Calculated properties

| crystal | space group | system | theory | remark | result |
|---|---|---|---|---|---|
| β-Si₃N₄(0001) with 6.0 × 10¹⁴ cm⁻² OH and 6.0 × 10¹⁴ cm⁻² NH | - | reaction O-H* + MoCl5 → O-MoCl4* + HCl at a full inhibitor layer of (dimethylamino)trimethylsilane (bound by SiMe3(NMe2) + H* → SiC3H9* + C2H7N; 2.0 per nm²), 1.50 nm² periodic slab, gas held at 10 Pa | transition-state theory on HSE06-D3(BJ)//r2SCAN+rVV10 | not checked against measurements; from a constrained structure, not a true saddle; the slab has a lower form; with estimated vibrations | log10 of the net turnover frequency in s⁻¹ at 250 °C, neglecting competing reactions -13.4; log10 of the net turnover frequency in s⁻¹ at 400 °C, neglecting competing reactions -10.6; log10 of the net turnover frequency in s⁻¹ at 550 °C, neglecting competing reactions -8.7 |
| platinum silicide (PtSi) | Pnma, no. 62 | unsupported nanowire of diameter 0.46 nm with its axis along [010], made, 4 atoms per unit cell, composition Pt₂Si₂ | PBEsol on rescaled r2SCAN geometries | this method missed its lab check on elements' work functions; the relaxation wasn't fully converged | workfunction ϕ 4.36 eV |
| amorphous In-Ga-Zn oxide (In:Ga:Zn = 2:2:1) | - | O atom (bonded to 3 In and 1 Zn; 3.38 Å from the defect) at interstitial H (charge -1; as a hydroxyl; nearest metals In at 2.5 Å, In at 2.7 Å, Ga at 2.8 Å, In at 2.8 Å and In at 2.9 Å) | HSE06 on r2SCAN geometries | such values missed their lab check; a learned potential made the glass; metals trap two of the electrons, and in HSE06 such forms are almost never as stable as charge +1 | nuclear quadrupole coupling constant C_Q of ¹⁷O -2.45 MHz |
| C on Sb's site in free-standing monolayer antimonene (buckled honeycomb) | - | - | dielectric-dependent range-separated hybrid r2SCAN | such values missed their lab check | (+1/0) charge transition level above the VBM 0.13 eV; (+1/0) charge transition level below the CBM 2.39 eV; defect level ε(+1/0) with respect to the vacuum level -5.50 eV; (0/-1) charge transition level above the VBM 1.91 eV; (0/-1) charge transition level below the CBM 0.62 eV; defect level ε(0/-1) with respect to the vacuum level -3.72 eV |
| SiCl₃F* on Co/Si-terminated CoSi(100) | - | - | rev-vdW-DF2 | - | zero-point energy change on adsorption (ΔZPE) 0.02 eV; net charge of the adsorbed species by Bader analysis -0.02 e; Δφ on adsorption at 1.17 nm² per adsorbate -0.24 eV; highest adsorbate normal-mode frequency (harmonic approximation) 899 cm-1 |
| Si(110) surface covered with adsorbed hydrogen | - | reaction SiH4(g) + H* → SiH3* + H2(g) (exchange with a surface group; the molecule's Si atom gives one of its own H atoms to the leaving group, and takes the surface's) at a surface Si atom, periodic surface cell, 1.25 nm² | ωB97M-V//r2SCAN+rVV10 with a CCSD(T) cluster correction | not checked against measurements | reactant adsorption energy (negative if bound) -0.17 eV; energy of reaction between isolated reactants and isolated products -0.05 eV; reaction energy ΔE, separated reactants → adsorbed products (before desorption) -0.07 eV; desorption energy of the gas-phase product 0.02 eV |
| ZnO (hexagonal, P63mc) with 2.78% Sb occupancy on the Zn site (1.2×10²¹ cm⁻³) | - | neutral impurities periodically arranged on sites of 3m symmetry, undoped crystal's r2SCAN cell dimensions, no spin-orbit interaction | TASK on r2SCAN geometries | not checked against measurements; another form is close in energy, and other methods may prefer it | ratio of doped to pristine band group velocity at the Fermi level, with supercell folding corrected for 0.84; Bloch spectral weight of the unfolded band at the Fermi level E_F 73 %; relative Sb weight in the band's Fermi-surface states 8.2 %; projected weight of the undoped band on the atom to be replaced, at the Fermi surface 1.2 % |
| HCO adsorbed on Al-terminated θ-CuAl2(001) | - | - | rev-vdW-DF2 | - | net charge of the adsorbed species by Bader analysis -1.99 e; Δφ on adsorption at 1.46 nm² per adsorbate 0.20 eV; highest adsorbate normal-mode frequency (harmonic approximation) 2920 cm-1 |
| wurtzite-type Al₀.₇₅Sc₀.₂₅N with lanthanum substituted on 16.7% of the cation sites | - | (0001) growth plane, +2% biaxial strain, one quasi-random Al₂₈Sc₁₂La₈N₄₈ simulation cell, free of domain walls | DFT (LDA) | not checked against measurements | stress-form piezoelectric constant (e33) 2.95 C m⁻²; stress-form piezoelectric constant (e31) -0.67 C m⁻²; stress-form piezoelectric constant (e15) -0.47 C m⁻²; e31,eff of a substrate-clamped thin film -2.78 C m⁻² |
| gas-phase dissociative ionization e⁻ + GeHEt → GeEt⁺ + H + 2 e⁻ | - | - | ωB97M-V//ωB97X-D3(BJ) | not checked against measurements | minimum energy thermochemically required for the reaction at 0 K 9.64 eV |
| gas-phase ion-pair formation e⁻ + CF3C≡CH → CF2CCH⁺ + F⁻ + e⁻ | - | parent molecule: 3,3,3-trifluoropropyne | r2SCAN-D4//ωB97X-D3(BJ) | not checked against measurements | minimum energy thermochemically required for the reaction at 0 K 9.69 eV |
| an SnS-type monolayer of GeS | - | at +4% strain along the zigzag axis with the other axis held, relaxed from a polar start | DFT (LDA) | not checked against measurements | 2D stress in the armchair direction (tensile positive) 1.02 N/m; in-plane 2D stress along zigzag (negative if compressive) 2.13 N/m |
| dissociation of CrOF₃ into CrF₃ and O in the gas phase | - | - | ωB97M-V//ωB97X-D3(BJ) | not checked against measurements; unsure, as CCSD(T) disagrees | energy required to break the bond at T = 0 K 3.41 eV |
| the gas-phase dissociation FeF2(CO)2⁺ → FeF(CO)2 + F⁺ | - | - | ωB97M-V//ωB97X-D3(BJ) | not checked against measurements; a ground state's spin is unsure | ΔE_diss(0 K) 12.88 eV |
| the gas-phase dissociation SnH3(SiH3) → SnH2(SiH3) + H | - | - | ωB97M-V//ωB97X-D3(BJ) | not checked against measurements | energy required to break the bond at T = 0 K 3.14 eV |
| O-doped layered hexagonal Al₀.₇₅Sc₀.₂₅N, held flat, with O on 6.25% of anion sites and 2.08% of cation sites vacant for compensation | - | σ = 0, single SQS configuration, Al₃₅Sc₁₂N₄₅O₃ | r2SCAN+rVV10 | not checked against measurements | a-axis lattice constant 3.396 Å; cell parameter c 4.237 Å |
| aqueous conversion of [TiO(C2H3O2)(H2O)4]⁺ (distorted pentagonal bipyramidal, singlet, ligand bound by 2 carboxyl O) to [TiO(C2H4O2)(OH)(H2O)3]⁺ (octahedral, singlet, ligand bound by 1 carboxyl O, protonated at carboxyl O) | - | balanced by liquid water; ligand, in any protonation state: acetate | LC-ωPBE-D3(BJ)/SMD//B3LYP-D4 with no outer waters | not checked against measurements | standard Gibbs energy change at 25 °C 7.2 kJ mol⁻¹ |
| interstitial oxygen in amorphous indium gallium zinc oxide (In:Ga:Zn = 2:1:1) | - | at a site where it rests at charge 0 as a peroxide ion, with O bonded to In at 2.19 Å, In at 2.19 Å, and O bonded to Zn at 1.94 Å, Zn at 2.04 Å, Fermi level at the conduction band minimum, against ½O2 | HSE06 (relaxed in HSE06) | a learned potential made the glass; not checked against measurements, and a related check on crystals missed; one site in one model | formation energy in charge state 0 0.84 eV; formation energy in charge state -1 0.22 eV; formation energy in charge state -2 -1.08 eV |
| an isolated pair of neutral Tc and La atoms | - | lowest electronic state found, classical scattering by the repulsive part of the potential, by centre-of-mass energy | scalar-relativistic CCSD(T) | not checked against measurements | σ_MT(E = 100 eV) 5.07 Å²; σ_MT(E = 300 eV) 3.44 Å² |
| carbon (C) | Fd3̄m, no. 227 | Cᵢ, charge +1, spin 1/2, about D2 symmetry, nucleus: C with 4 C at 1.55 to 1.58 Å, 2.57 Å from the atom with the most spin, mean of 4 alike | hybrid DFT (HSE06) | - | principal ¹³C hyperfine coupling constant of smallest magnitude 3.22 MHz; ¹³C hyperfine principal value A_2 (intermediate in magnitude) 3.61 MHz; principal ¹³C hyperfine coupling constant of largest magnitude 6.15 MHz; core contribution to A_iso(¹³C) -0.04 MHz |
| [Ti(C₂H₃O₃)(OH)₃(H₂O)](aq) | - | distorted octahedral, singlet, ligand bound by 1 alcohol OH and 1 carboxyl O, protonated at coordinated alcohol O; ligand, in any protonation state: glycolate | B3LYP-D4/C-PCM with no outer waters | - | harmonic wavenumber of the highest-frequency mode 3828 cm-1 |
| layered hexagonal (held flat) GaN with La on 33.3% of the cation sites | - | clamped to the wurtzite phase's (0001) plane at +2% biaxial strain, one quasi-random Ga32La16N48 cell | HSE06 on r2SCAN+rVV10 geometries | not checked against measurements | E_VBM − E_VBM(wurtzite film), aligned at the anions 0.21 eV; energy of the lowest unoccupied state measured from the wurtzite film's, with the anions as the common reference 0.04 eV |
| the reaction MoCl4(g) + 3 SiH4(g) → MoSi2(s) + SiCl4(g) + 6 H2(g) | - | - | r2SCAN+rVV10//rev-vdW-DF2 | this method missed its lab check, putting depositions too far uphill | electronic contribution to the reaction energy -4.33 eV; reaction free energy ΔG(T = 200 °C, p_i = 1 bar for each gas) -5.62 eV; reaction free energy ΔG(T = 300 °C, p_i = 1 bar for each gas) -5.85 eV; reaction free energy ΔG(T = 400 °C, p_i = 1 bar for each gas) -6.10 eV |
| individual Cu adatom on Cu(100) with a 25% monolayer coverage of Cl | - | - | transition-state theory on RPBE | not checked against measurements; the added element's arrangement is assumed; the prefactor is assumed, and may be tenfold off | rate constant k_hop(25 °C) per path, easiest direction 7.5e+06 s⁻¹; rate constant k_hop(100 °C) per path, easiest direction 1.5e+08 s⁻¹; rate constant k_hop(250 °C) per path, easiest direction 4.6e+09 s⁻¹; rate constant k_hop(400 °C) per path, easiest direction 3.4e+10 s⁻¹ |
| amorphous InGaZnO₄ | - | O atom (bonded to 2 In, 1 Ga and 1 Zn; 3.86 Å from the defect) at interstitial H (charge -1; as H on metal; nearest metals Zn at 1.6 Å, Zn at 1.7 Å, Ga at 2.5 Å, Ga at 2.8 Å and In at 3.5 Å) | DFT (r2SCAN) | such values missed their lab check; a learned potential made the glass; usually not the lowest form at this charge; includes a lasting rearrangement of the glass | nuclear quadrupole coupling constant C_Q of ¹⁷O 1.49 MHz; quadrupolar asymmetry 0.80 |
| polar orthorhombic (Pca21) Hf₀.₅Zr₀.₅O₂ | - | ε_biax = +3%, (001) film, one Hf₁₆Zr₁₆O₆₄ SQS, monodomain, axes: 1 long, 3 along P (P = 0 in fluorite) | r2SCAN+rVV10 | not checked against measurements | elastic modulus C11 166 GPa; elastic modulus C22 353 GPa; elastic modulus C33 338 GPa; elastic modulus C23 99 GPa; elastic modulus C13 42 GPa; elastic modulus C12 30 GPa |
| SiHCH₂CHCH₂(ads) → SiCH₂CHCH₂(ads) + H(ads) on Si-terminated NiSi₂(111) | - | - | harmonic transition-state theory on rev-vdW-DF2 | this method missed its lab check on barriers | log10 of the forward rate coefficient in s⁻¹ at 200 °C 5.7; log10 of the forward rate coefficient in s⁻¹ at 300 °C 7.0; log10 of the forward rate coefficient in s⁻¹ at 400 °C 7.9; lg(k_rev/s⁻¹) at 300 °C, site-normalised, unit coverages 8.2 |
| amorphous In-Ga-Zn oxide (In:Ga:Zn = 4:2:3) | - | O atom (bonded to 2 In and 1 Ga; 2.91 Å from the defect) at an O vacancy holding two H (charge +2; as one H on metal and a hydroxyl; the missing O was bonded to 3 In; nearest metals In at 2.0 Å, In at 2.2 Å, In at 2.2 Å, Ga at 3.0 Å and Zn at 3.1 Å) | LAK on r2SCAN geometries | such values missed their lab check; a learned potential made the glass | nuclear quadrupole coupling constant C_Q of ¹⁷O 4.19 MHz |
| aqueous [Fe(C₂H₃N₃)(H₂O)₅]²⁺ ion | - | octahedral, quintet, ligand bound by 1 ring N, protonated at ring N; ligand, in any protonation state: 1,2,4-triazole | B3LYP-D4/C-PCM with no outer waters | - | harmonic wavenumber of the highest-frequency mode 3833 cm-1 |
| α-cristobalite SiO₂(101) surface with 4.9 single silanol groups per nm² | - | Mo atom (in Cl3H3MoN2; bonded to N and 3 Cl, and to O of the surface) of the adsorbed product of the step O-MoCl4* + N2H4 → O-MoCl3(NHNH2)* + HCl (earlier: MoCl5 binds at O-H and loses Cl as HCl), adsorbate coverage of 0.61 per nm² | r2SCAN ΔSCF on r2SCAN+rVV10 geometries | its lab check passed, but had no case like this; its calibration, in a metal, may not carry over; the product may have lower forms; about the mean of a spin-split line; functionals disagree widely; less sure for a transition metal in a compound | Mo 3d5/2 core-level binding energy (CLBE, from the surface's pre-adsorption vacuum level, aligned to one measured peak) 237.03 eV |
| Ru(PF₃)₅ adsorbed on Ru(0001) already carrying 7.5 O adatoms per square nanometre | - | cell cross-section 1.59 nm^2 | RPBE//rev-vdW-DF2 | the same calculation in rev-vdW-DF2 missed its lab check on clean surfaces | surface binding energy of the adsorbate, E_b (negative if bound) 0.46 eV; change in adsorption energy relative to the clean surface (positive = weaker binding) 0.04 eV |
| gaseous HfI(NMe2)3 | - | name: tris(dimethylamido)iodohafnium | B2GP-PLYP-D3(BJ)//ωB97X-D3(BJ) | not checked against measurements | IE_v 8.07 eV; adiabatic ionization energy 7.48 eV |